formula & space group & case & functional & remark & distance from the S atom to its nearest neighbour, Ge (charge -2) [Å] & displacement of the S atom from the lattice site (charge -2) [Å] \\
\hline
GeAsSe & Pnna, no. 52 & point defect S$_{\mathrm{Se}}$ & r2SCAN+rVV10 & this charge state isn't settled & 2.25 & 0.23 \\